Simulation summary

crystal  symmetry  case  method  theoretical maximum bandgap in the neighbourhood of the Fermi energy [eV]  theoretical energy gap between occupied and unoccupied states [eV]
Cu2HgGeS3Se  Cm  Ga replacing Hg (Ga_Hg), 1 of 4 replaced  HSE06  0.690  0.000
ordered In2S1.5Se1.5  C2  -  HSE06  0.628  0.628